Calculated properties

Within r2SCAN-D4/SMD//B3LYP-D4, breaking of the Hf–O bond of cluster Hf(OH)3–OZr(OH)3 (model of doped or mixed HfO2) by HF2⁻ ions in water (microsolvated by 3 extra waters, 1 mol/L etchant, metal binds the entering ligand first) (remark: this method missed its lab check; the metal has fewer neighbors than in many solids, so may react far more easily than its film; the metal may hold too few waters; ωB97M-V's barriers on metals are below measured ones; forms with a further bridge, which can be much lower, were left out) is found to have a Gibbs free energy of activation ΔG‡ at 25 °C for the greatest climb from the reactants or any previously reached minimum of 48.8 kJ mol⁻¹ and a base-10 logarithm of the per-bond Eyring rate in s⁻¹ at 25 °C and an etchant concentration of 1 mol L⁻¹ of 4.2.
Within PBE0-D3(BJ)/SMD//B3LYP-D4, the cleavage of the Ti–O bond by H3PO4 in water for the Ti(OH)3-OTi(OH)3 cluster model of TiO2 (with 1 additional explicit H₂O, etchant 1 mol/L, path beginning with the incoming ligand binding to the metal) (remark: this method missed its lab check; rough, as its top isn't a saddle; B3LYP-D4 and ωB97M-V disagree, so the saddle may be misplaced; the metal has fewer neighbors than in many solids, so may react far more easily than its film; the metal may hold too few waters; ωB97M-V's barriers on metals are below measured ones; forms with a further bridge, which can be much lower, were left out) is found to have a Gibbs free energy of activation ΔG‡ at 25 °C for the greatest climb from the reactants or any previously reached minimum of 48.7 kJ mol⁻¹ and a base-10 logarithm of the per-bond Eyring rate in s⁻¹ at 25 °C and an etchant concentration of 1 mol L⁻¹ of 4.3.
Within r2SCAN-D4/SMD//B3LYP-D4, the cleavage of the Ga–P bond by H3PO4 in water for the Ga(OH)2(H2O)-PH2 cluster model of GaP (microsolvated by 4 extra waters, 1 mol/L etchant, metal binds the entering ligand first) (remark: this method missed its lab check; the metal has fewer neighbors than in many solids, so may react far more easily than its film; the metal may hold too few waters; ωB97M-V's barriers on metals are below measured ones) is found to have a Gibbs free energy of activation ΔG‡ at 25 °C for the greatest climb from the reactants or any previously reached minimum of 52.0 kJ mol⁻¹ and a base-10 logarithm of the per-bond Eyring rate in s⁻¹ at 25 °C and an etchant concentration of 1 mol L⁻¹ of 3.7.
the aqueous reaction of H2SO5 with GeH(GeH3)(OH)-GeH3 (a model cluster for germanium) that oxidizes the Ge–Ge bond (+3 explicit H2O, [preassociated etchant] = 1 M, stepwise oxidation) was studied in ωB97M-V/C-PCM//B3LYP-D4 (remark: this method missed its lab check; B3LYP-D4 and ωB97M-V disagree, so the saddle may be misplaced; probably too high, as this functional overestimates saddles with a long O-O bond; ωB97M-V's barriers for Ge and SiGe are far above those from measured etch rates), where its Gibbs free energy of activation ΔG‡ at 25 °C for the greatest climb from the reactants or any previously reached minimum equals 116.2 kJ mol⁻¹ and its log10 of the per-bond transition state theory rate in s⁻¹ at 25 °C with 1 M preformed etchant complex equals -7.6.
Within ωB97M-V/C-PCM//B3LYP-D4, the aqueous reaction of HF2⁻ with [In(OH)3-OSi(OH)3]⁻ (a cluster representing a silicate of In) that breaks the In–O bond (microsolvated by 3 extra waters, 1 mol/L etchant, metal binds the entering ligand first) (remark: this method missed its lab check; continuum solvation is poor at so high a charge; the metal has fewer neighbors than in many solids, so may react far more easily than its film; the metal may hold too few waters; ωB97M-V's barriers on metals are below measured ones; forms with a further bridge, which can be much lower, were left out) is found to have a Gibbs free energy of activation ΔG‡ at 25 °C for the greatest climb from the reactants or any previously reached minimum of 28.2 kJ mol⁻¹ and a base-10 logarithm of the per-bond Eyring rate in s⁻¹ at 25 °C and an etchant concentration of 1 mol L⁻¹ of 7.8.
the oxidation of the Si–Si bond in the silicon cluster model SiH2(OH)-SiF3 by HO2⁻ in aqueous solution (3 additional explicit water molecules, 1 M etchant, stepwise oxidation, alternative to the lowest pathway found) was studied in r2SCAN-D4/SMD//B3LYP-D4 (remark: this method missed its lab check), where its Gibbs free energy of activation ΔG‡ at 25 °C for the greatest climb from the reactants or any previously reached minimum equals 50.4 kJ mol⁻¹.
Within ωB97M-V/C-PCM//B3LYP-D4, the cleavage of the Al–N bond by HBr in water for the Al(OH)2(H2O)-NH2 cluster model of AlN (3 additional explicit water molecules, 1 M preassociated etchant, direct pathway without an adduct, not the lowest pathway found) (remark: this method missed its lab check; the metal has fewer neighbors than in many solids, so may react far more easily than its film; the metal may hold too few waters; ωB97M-V's barriers on metals are below measured ones) is found to have a Gibbs free energy of activation ΔG‡ at 25 °C for the greatest climb from the reactants or any previously reached minimum of 54.5 kJ mol⁻¹.
Within r2SCAN-D4/SMD//B3LYP-D4, the aqueous cleavage of the Si-O bond of Si(OH)3-OH by water (helped by acetic acid) (3 additional explicit water molecules, 1 M etchant, associative mechanism) (remark: this method missed its lab check) is found to have a Gibbs free energy of activation ΔG‡ at 25 °C for the greatest climb from the reactants or any previously reached minimum of 58.2 kJ mol⁻¹ and a base-10 logarithm of the per-bond Eyring rate in s⁻¹ at 25 °C and an etchant concentration of 1 mol L⁻¹ of 2.6.
the reaction Si(CH3)(NH2)2-NHSiH3 + HO2⁻ (aq, Si-N cleavage, anion O-O bond kept, SiCN cluster model) (3 additional explicit water molecules, 1 M etchant, associative pathway, not the lowest path found) was studied in r2SCAN-D4/SMD//B3LYP-D4 (remark: this method missed its lab check; ωB97M-V's Si-N barriers are far below those from measured etch rates), where its Gibbs free energy of activation ΔG‡ at 25 °C for the greatest climb from the reactants or any previously reached minimum equals 49.0 kJ mol⁻¹.
Within ωB97M-V/SMD//B3LYP-D4, the cleavage of the Si–N bond in the silicon nitride model cluster Si(OH)2F-NHSiH3 by aqueous HF2⁻ in the presence of NH4⁺ (associative reaction path, 1 M etchant as a preformed complex, 3 added explicit waters) (remark: this method missed its lab check; ωB97M-V's Si-N barriers are far below those from measured etch rates) is found to have a Gibbs free energy of activation ΔG‡ at 25 °C for the greatest climb from the reactants or any previously reached minimum of 42.2 kJ mol⁻¹ and a log10 of the per-bond transition state theory rate in s⁻¹ at 25 °C with 1 M preformed etchant complex of 5.4.
Within ωB97M-V/C-PCM//B3LYP-D4, the aqueous oxidation of the Si-Si bond of SiF2-Si on an edge of a ten-atom cage cut from silicon and capped with H, as on a (100) face (a cluster model of silicon) by H2SO5 (3 further explicit waters, etchant at 1 mol/L, its parts already together, multistep oxidation) (remark: this method missed its lab check) is found to have a Gibbs free energy of activation ΔG‡ at 25 °C for the greatest climb from the reactants or any previously reached minimum of 111.4 kJ mol⁻¹ and a log10 of the per-bond transition state theory rate in s⁻¹ at 25 °C with 1 M preformed etchant complex of -6.7.
Mo–O bond cleavage in MoO2(OH)-OMoO2OH (a cluster model of MoO3) by OH⁻ in aqueous solution (1 M etchant, +2 explicit H2O, hydrolytic cleavage) was studied in LC-ωPBE-D3(BJ)/SMD//B3LYP-D4 (remark: this method missed its lab check; the metal has fewer neighbors than in many solids, so may react far more easily than its film; the metal may hold too few waters; ωB97M-V's barriers on metals are below measured ones; forms with a further bridge, which can be much lower, were left out), where its Gibbs free energy of activation ΔG‡ at 25 °C for the greatest climb from the reactants or any previously reached minimum equals 28.7 kJ mol⁻¹ and its base-10 logarithm of the per-bond Eyring rate in s⁻¹ at 25 °C and an etchant concentration of 1 mol L⁻¹ equals 7.8.
Within PBE0-D3(BJ)/SMD//B3LYP-D4, the cleavage of the Si–O bond by H3PO4 in water for the SiF3-OSiH3 cluster model of SiO2 (1 explicit waters beyond the reactants, c(etchant) = 1 mol/L, associative) (remark: this method missed its lab check) is found to have a Gibbs free energy of activation ΔG‡ at 25 °C for the greatest climb from the reactants or any previously reached minimum of 62.7 kJ mol⁻¹ and a base-10 logarithm of the per-bond Eyring rate in s⁻¹ at 25 °C and an etchant concentration of 1 mol L⁻¹ of 1.8.
the aqueous cleavage of the In-N bond of In(NH2)2(NH3)-NHIn(NH2)2(NH3) (a cluster model of InN) by water (3 further explicit waters, in pure water, hydrolysis) was studied in PBE0-D3(BJ)/SMD//B3LYP-D4 (remark: this method missed its lab check; the metal has fewer neighbors than in many solids, so may react far more easily than its film; the metal may hold too few waters; ωB97M-V's barriers on metals are below measured ones; forms with a further bridge, which can be much lower, were left out), where its Gibbs free energy of activation ΔG‡ at 25 °C for the greatest climb from the reactants or any previously reached minimum equals 40.2 kJ mol⁻¹ and its lg(k/s⁻¹) per bond from Eyring theory in pure H2O at 25 °C equals 5.8.
the aqueous cleavage of the Si-O bond of Si(OSiH3)2(CH3)-OSiH3 (a cluster model of a low-k organosilicate) by acid hydrolysis with H3O⁺ (3 further explicit waters, etchant at 1 mol/L, an alternative to the lowest path found, associative path) was studied in DLPNO-CCSD(T)/CBS//B3LYP-D4 plus ωB97M-V/SMD solvation (remark: this method missed its lab check; probably too high, as the hydronium must stay beside the bond), where its Gibbs free energy of activation ΔG‡ at 25 °C for the greatest climb from the reactants or any previously reached minimum equals 108.3 kJ mol⁻¹.
Sn–O bond cleavage in Sn(OH)3-OSn(OH)3 (a cluster model of SnO2) by HF2⁻ in aqueous solution (microsolvated by 4 extra waters, 1 mol/L etchant, metal binds the entering ligand first) was studied in LC-ωPBE-D3(BJ)/SMD//B3LYP-D4 (remark: this method missed its lab check; the metal has fewer neighbors than in many solids, so may react far more easily than its film; the metal may hold too few waters; ωB97M-V's barriers on metals are below measured ones; forms with a further bridge, which can be much lower, were left out), where its Gibbs free energy of activation ΔG‡ at 25 °C for the greatest climb from the reactants or any previously reached minimum equals 54.2 kJ mol⁻¹ and its base-10 logarithm of the per-bond Eyring rate in s⁻¹ at 25 °C and an etchant concentration of 1 mol L⁻¹ equals 3.3.
the aqueous hydrolysis of the silicon model compound Si(OH)3-SiH(SiH3)2 at the Si-Si bond (microsolvated by 3 additional waters, in pure water, associative channel) was studied in ωB97M-V/SMD//B3LYP-D4 (remark: this method missed its lab check), where its Gibbs free energy of activation ΔG‡ at 25 °C for the greatest climb from the reactants or any previously reached minimum equals 85.6 kJ mol⁻¹ and its lg(k/s⁻¹) per bond from Eyring theory in pure H2O at 25 °C equals -2.2.
the OH⁻-induced splitting of the Si–Si linkage in SiH(OH)2-SiH3 (a molecular model of silicon) in water with N(CH3)4⁺ present (associative reaction path, 1 M etchant as a preformed complex, 3 added explicit waters) was studied in LC-ωPBE-D3(BJ)/SMD//B3LYP-D4 (remark: this method missed its lab check; rough, as its top isn't a saddle), where its Gibbs free energy of activation ΔG‡ at 25 °C for the greatest climb from the reactants or any previously reached minimum equals 53.1 kJ mol⁻¹ and its log10 of the per-bond transition state theory rate in s⁻¹ at 25 °C with 1 M preformed etchant complex equals 3.5.
Within PBE0-D3(BJ)/SMD//B3LYP-D4, neutral Mo–O bond hydrolysis in MoO2(OH)–OMoO2OH (MoO3 cluster model) in water (microsolvated by 6 additional waters, hydrolysis in pure water) (remark: this method missed its lab check; the metal has fewer neighbors than in many solids, so may react far more easily than its film; the metal may hold too few waters; ωB97M-V's barriers on metals are below measured ones; forms with a further bridge, which can be much lower, were left out) is found to have a Gibbs free energy of activation ΔG‡ at 25 °C for the greatest climb from the reactants or any previously reached minimum of 58.9 kJ mol⁻¹ and a lg(k/s⁻¹) per bond from Eyring theory in pure H2O at 25 °C of 2.5.
Within LC-ωPBE-D3(BJ)/SMD//B3LYP-D4, the aqueous cleavage of the W-O bond of WO2(OH)-OWO2OH (a cluster model of WO3) by HF2⁻ (2 further explicit waters, etchant at 1 mol/L, a path on which the metal first binds the new group) (remark: this method missed its lab check; rough, as its top isn't a saddle; the metal has fewer neighbors than in many solids, so may react far more easily than its film; the metal may hold too few waters; ωB97M-V's barriers on metals are below measured ones; forms with a further bridge, which can be much lower, were left out) is found to have a Gibbs free energy of activation ΔG‡ at 25 °C for the greatest climb from the reactants or any previously reached minimum of 36.9 kJ mol⁻¹ and a base-10 logarithm of the per-bond Eyring rate in s⁻¹ at 25 °C and an etchant concentration of 1 mol L⁻¹ of 6.3.
Within DLPNO-CCSD(T)/CBS//B3LYP-D4 plus ωB97M-V/SMD solvation, the aqueous-phase reaction of NH3 with Si(SiH3)2(OH)-SiH3 (Si cluster model) that breaks the Si-Si bond (etchant conc. 1 M, 3 added explicit waters, 2nd alternate to the lowest path located, associative type) (remark: this method missed its lab check; rough, as a constrained structure stands in for a saddle) is found to have a Gibbs free energy of activation ΔG‡ at 25 °C for the greatest climb from the reactants or any previously reached minimum of 144.8 kJ mol⁻¹.
Within ωB97M-V/C-PCM//B3LYP-D4, the aqueous cleavage of the Si-O bond of Si(OH)3-OC(O)CH3 (a cluster model of deposited SiO2) by HF with H3O⁺ (associative reaction path, 1 M etchant as a preformed complex, 3 added explicit waters) (remark: this method missed its lab check) is found to have a Gibbs free energy of activation ΔG‡ at 25 °C for the greatest climb from the reactants or any previously reached minimum of 51.9 kJ mol⁻¹ and a log10 of the per-bond transition state theory rate in s⁻¹ at 25 °C with 1 M preformed etchant complex of 3.7.
Al–As bond cleavage in Al(OH)2(H2O)-AsH2 (a cluster model of AlAs) by OH⁻ in aqueous solution (1 M etchant, +3 explicit H2O, hydrolytic cleavage) was studied in ωB97M-V/SMD//B3LYP-D4 (remark: this method missed its lab check; the metal has fewer neighbors than in many solids, so may react far more easily than its film; the metal may hold too few waters; ωB97M-V's barriers on metals are below measured ones), where its Gibbs free energy of activation ΔG‡ at 25 °C for the greatest climb from the reactants or any previously reached minimum equals 21.5 kJ mol⁻¹ and its base-10 logarithm of the per-bond Eyring rate in s⁻¹ at 25 °C and an etchant concentration of 1 mol L⁻¹ equals 9.0.
Within LC-ωPBE-D3(BJ)/SMD//B3LYP-D4, the wet-etch reaction in which aqueous NH2O⁻ breaks the Ge-Ge bond of germanium modeled as a GeH2(OH)-GeH3 cluster (3 additional explicit water molecules, 1 M etchant, associative mechanism) (remark: this method missed its lab check; ωB97M-V's barriers for Ge and SiGe are far above those from measured etch rates) is found to have a Gibbs free energy of activation ΔG‡ at 25 °C for the greatest climb from the reactants or any previously reached minimum of 86.7 kJ mol⁻¹ and a base-10 logarithm of the per-bond Eyring rate in s⁻¹ at 25 °C and an etchant concentration of 1 mol L⁻¹ of -2.4.